First-principles data

* silicon adatom on the mixed lutetium–silicon termination of CrB-type LuSi(001), unreconstructed surface: r²SCAN (remark: this method missed its lab check on pure metals' adatoms; this ideal face wouldn't be stable in equilibrium) migration energy E_m for motion along [100] 1.55 eV, migration barrier perpendicular to [100] 1.87 eV
* elementary step SiClF* + * → SiF* + Cl* on C54-TiSi2(111) with Si termination: r²SCAN+rVV10//rev-vdW-DF2 (remark: not checked against measurements) reaction energy with each species adsorbed separately 0.30 eV